First-principles data

tetragonal Cs₂SbOF₅ [No. 107] by G0W0+BSE → exciton binding energy (lowest direct state) 3.035 eV, photon energy of the first optically allowed exciton resonance 4.205 eV, index of refraction n at a wavelength of 589 nm accounting for electron-hole attraction 1.463
orthorhombic Cs₂H₂FCl₃ [No. 42] by HSE06+BSE → exciton binding energy (lowest direct state) 1.017 eV, photon energy of the first optically allowed exciton resonance 5.130 eV, index of refraction n at a wavelength of 589 nm accounting for electron-hole attraction 1.685